Calculated properties

PBEsol on r²SCAN geometries run on hexagonal pentatitanium trisilicide (Ti5Si3) (space group P63/mcm), Cu dissolved, chemical-potential range limited by precipitation of the pure elements or by vacancies forming spontaneously, without other compounds as competing phases (remark: the same calculation in r2SCAN missed its lab check) finished: equilibrium activation energy of diffusion by Ti vacancies, from its most stable site (Ti-rich) = 6.93 eV, equilibrium activation energy of diffusion by Ti vacancies, from its most stable site (Si-rich) = 3.98 eV
r²SCAN+rVV10 run on Pca2₁ Hf0.25Zr0.75O2 with 3.12% Sr on cation sites, compensated by vacancies on 1.56% of O sites, unstressed, disorder represented by a single Zr24Hf7SrO63 quasirandom cell finished: mean Bader charge of Sr = 1.59 e, mean Bader charge of Zr = 2.68 e, mean Bader charge of Hf = 2.73 e, mean Bader charge of O = -1.35 e
LC-ωPBE-D3(BJ)/SMD//B3LYP-D4 with no outer waters run on the aqueous equilibrium [Mn(NH3)4(H2O)2]²⁺ + NH3 ⇌ [Mn(NH3)5(H2O)]²⁺ + H2O (remark: the same calculation in ωB97M-V/SMD missed its lab check; the method's mean absolute error on like measurements is 8.8 log units) finished: log10 of the binding constant at 25 °C = 3.0
PBEsol (partly with r²SCAN force constants) + T-matrix and Boltzmann transport run on 3C-carborundum (space group F-43m), Ir_Si, net charge +1 per defect, number density 1 x 10^20/cm^3, scattering by free charge carriers excluded (remark: the same calculation in r2SCAN missed its lab check on dopants that give free carriers; the defect's scattering is probably a little low; from a small supercell, whose images affect the defect strongly) finished: lattice thermal conductivity at 300 K (free paths limited by boundaries to 20 nm) = 29.9 W/(m K), lattice thermal conductivity at 300 K (free paths limited by boundaries to 100 nm) = 65.5 W/(m K), lattice thermal conductivity at 300 K (free paths limited by boundaries to 1000 nm) = 101 W/(m K)
hybrid DFT (HSE06) run on β-Ga2O3 (space group C2/m), Co on Ga's site, charge -1, spin 3/2, on the Ga site with 6 O at a mean 2.00 Å, about Cs symmetry, nucleus: Co with 6 O at 2.00 to 2.18 Å, part of the defect and with the most spin finished: net spin on the atom (in its Voronoi cell) = 2.740 electrons, net s spin on the atom (in its PAW sphere) = 0.006 electrons, net p spin on the atom (in its PAW sphere) = 0.012 electrons, net d spin on the atom (in its PAW sphere) = 2.711 electrons
RPBE//r²SCAN+rVV10 run on (2×2)-O/Ru(0001) with 1/4 ML of O at hcp sites, reaction N2H4 → NHNH2* + H* (dissociative adsorption), lateral cell area of 1.01 nm² (remark: not checked against measurements) finished: adsorption energy before reaction (negative if bound) = -0.85 eV, reaction energy (from the separated reactants to the product) = -0.30 eV, reaction energy (from the separated reactants to the product, at the best site found) = -0.93 eV
DFT (r2SCAN) run on cubic copper (Cu) (space group Fm-3m), Ca_Cu at the (111) intrinsic stacking fault finished: Bader charge of Ca (on the site nearest the fault plane) = 1.20 e, distance from Ca to its nearest atom (on the site nearest the fault plane) = 2.647 Å, Bader charge of Ca (far from the fault) = 1.20 e, distance from Ca to its nearest atom (far from the fault) = 2.645 Å, relaxation volume (far from the fault) = 14.4 Å³
r²SCAN+rVV10 run on bare monoclinic HfO2(-111), surface O atom (bonded to 2 Hf, and to B of the adsorbate; level with the adsorbate-free surface's top heavy atom) beside intact adsorbed BCl3, coverage 0.76 per nm² finished: shortest bond length O-Hf = 2.10 Å, longest bond length O-Hf = 2.19 Å, bond length O-B (to the adsorbate) = 1.37 Å
PBEsol (partly with r²SCAN force constants) + T-matrix and Boltzmann transport run on argutite (germanium oxide), P_Ge, net charge +1 per defect, number density 1 x 10^20/cm^3, scattering by free charge carriers excluded (remark: the same calculation in r2SCAN missed its lab check on dopants that give free carriers; the defect's scattering is probably a little low) finished: mean phonon-defect scattering rate (1.5 THz) = 0.20 ns⁻¹, mean phonon-defect scattering rate (2 THz) = 0.63 ns⁻¹, mean phonon-defect scattering rate (3 THz) = 3.7 ns⁻¹, mean phonon-defect scattering rate (4 THz) = 17 ns⁻¹, mean phonon-defect scattering rate (6 THz) = 55 ns⁻¹, mean phonon-defect scattering rate (8 THz) = 63 ns⁻¹
r²SCAN+rVV10 run on monoclinic (P21/c) HfO2 with Ba on 6.25% of the cation sites and compensating vacancies on 3.12% of the O sites, clamped to the polar phase's (001) plane at 0% biaxial strain, in its own lowest orientation, one quasi-random Hf30Ba2O62 cell (remark: not checked against measurements) finished: mean static permittivity (at fixed strain) = 18.5, static permittivity normal to the film (at fixed strain, with its long axis along the film's normal and its twofold axis in the film's plane) = 15.7, mean optical permittivity = 4.54, lowest principal static permittivity (at fixed strain) = 15.3, middle principal static permittivity (at fixed strain) = 19.9, highest principal static permittivity (at fixed strain) = 20.3
LDA on r²SCAN+rVV10 geometries run on Gd substituting for Hf at the 180° domain wall on (100) in ferroelectric orthorhombic (Pca2_1) HfO2, with the tetragonal pattern reversed and the polar layers in register, charge -1, defect at (0, 0, 0) of the non-polar parent's cell, one defect per 51 Å² of wall (remark: not checked against measurements; uncorrected for its images' field, which can attract the wall) finished: binding energy to the wall (positive if they attract) = 0.199 eV, size of its energy difference between the two domains = 0.002 eV
rev-vdW-DF2 run on overlayer of AlCl on Al-terminated RuAl(100), lateral cell area: 1.07 nm² (remark: not checked against measurements; lies above a mixture of thinner and denser layers in rev-vdW-DF2) finished: mean adsorption energy per adsorbate (negative if bound) (1.9 per nm²) = -1.94 eV
r²SCAN+rVV10 run on hydroxylated (0001) surface of α-Al2O3 (15.3 bridging OH per nm²) after OH-to-F exchange of 10.2 per nm², A = 1.37 nm² per surface cell finished: shift of the vacuum level from the unmodified surface (against the potential deep in the slab) = 2.56 eV
r²SCAN+rVV10 run on H-terminated Si(100)-(2×1), one H per dimer atom, etch step (*Si)2(*SiH)GeF + HF(g) + H2O(g) → (*Si)2GeF2 + *SiH2 + H2O(g) (HF breaking the Ge-Si dimer bond, with H2O as the proton's relay; Ge in place of the reacting Si atom), A = 1.18 nm² per surface cell finished: lower bound on the transition state's imaginary frequency = 195 cm-1
DFT (r2SCAN) run on cubic magnesium monoxide (MgO) (space group Fm-3m), B_Mg, charge state +1 finished: Bader charge of O (mean over 3 atoms 1.4 Å from the defect's centre) = -1.67 e, Bader charge of Mg (mean over 3 atoms 2.4 Å from the defect's centre) = 1.66 e, Bader charge of O (one atom 2.7 Å from the defect's centre) = -1.66 e, Bader charge of O (mean over 3 atoms 2.9 Å from the defect's centre) = -1.64 e, Bader charge of Mg (mean over 5 atoms 3.1 Å from the defect's centre) = 1.67 e, Bader charge of Mg (mean over 2 atoms 3.9 Å from the defect's centre) = 1.67 e
ωB97M-V//r²SCAN+rVV10 run on methylated amorphous SiO2 as a model for SiOCH, with 2.8 Si–CH3 nm⁻² and 1.4 OH nm⁻², reaction O-H* + SiH2I2 → O-SiH2I* + HI, slab cell with a surface area of 1.45 nm² (remark: not checked against measurements; one patch of a glass that a learned potential made; the slab may have a lower form) finished: reaction energy (from the separated reactants to the adsorbed products) = -0.82 eV, reaction energy (from the separated reactants to the separated products) = -0.62 eV, desorption energy of the gaseous product = 0.20 eV
ωB97M-V/SMD//B3LYP-D4 run on first intermediate in the aqueous cleavage of the Ta-O bond of TaO(OH)2-OTaO(OH)2 (a cluster model of Ta2O5) by HO2⁻ (keeping its O-O bond), 3 further explicit waters, etchant at 1 mol/L, a path on which the metal first binds the new group; at this point: with the bond whole and a new group other than water on the metal finished: Ta-O Wiberg bond order (bond to the leaving group) = 0.44, intrinsic atomic orbital charge on the central Ta = 1.90 e, intrinsic atomic orbital charge on the leaving O = -0.82 e
hybrid DFT (HSE06) run on an O vacancy in amorphous In-Ga-Zn oxide (In:Ga:Zn = 1:3:6), mean over 3 sites with 1 In + 1 Ga + 2 Zn around the O site, Fermi level at the conduction band minimum, against ½O2 (remark: a learned potential made the glass; not checked against measurements; some of its traps are shallow in r2SCAN, and may ionise in a larger cell) finished: formation energy (charge 0) = 3.62 eV
B2GP-PLYP-D3(BJ)//ωB97X-D3(BJ) run on dissociative electron capture by gaseous SnH2Cl to give SnH2 + Cl⁻ (remark: not checked against measurements) finished: thermochemical threshold energy at 0 K = -0.71 eV
ωB97M-V/SMD//B3LYP-D4 with 12 explicit outer waters run on aqueous half-reaction [Pd(OH)3(H2O)3]⁺ + 2 H⁺ + 2 e⁻ ⇌ [Pd(OH)(H2O)3]⁺ + 2 H2O (remark: the method's mean absolute error on like measurements is 0.19 V) finished: standard reduction potential vs SHE = 1.62 V
rev-vdW-DF2//r²SCAN+rVV10 run on bare TiN(100), reaction MeSH → SMe* + H* (by S-H scission, with the H going to the surface's N; MeSH = methanethiol), 1.16 nm² cell (remark: not checked against measurements) finished: reaction energy (from the separated reactants to the adsorbed products) = -0.60 eV
r²SCAN (VASP) run on cubic boron monoarsenide (BAs) (space group F-43m), Se_As at the (111) CTB, rotational twin, defect charge q = +1 finished: Bader charge of Se (on the site nearest the fault plane) = -0.7 e, shortest Se-B distance (on the site nearest the fault plane) = 2.122 Å, displacement of Se off its site (on the site nearest the fault plane) = 0.00 Å, Bader charge of Se (far from the fault) = -0.7 e, shortest Se-B distance (far from the fault) = 2.120 Å, displacement of Se off its site (far from the fault) = 0.00 Å
HSE06-D3(BJ)//r²SCAN+rVV10 run on AlF3 (bulk) (space group R-3c), etch reaction AlF3(s) + CH3CN(g) → AlF3(CH3CN)(g) (remark: only r2SCAN+rVV10 has a lab check's verdict) finished: overall reaction energy per atom removed = 1.70 eV
HSE06 on r²SCAN+rVV10 geometries run on neodymium-doped TiO2 anatase with interstitial hydrogen (1 Nd in place of Ti and 1 H_int in 8 formula units), most stable of the configurations tested, unstressed (remark: the same calculation in r2SCAN+rVV10 missed its lab check; the rutile cell is partly reconstructed; these methods wrongly put other TiO2 phases below rutile) finished: energy relative to the rutile phase = -81.8 meV per formula unit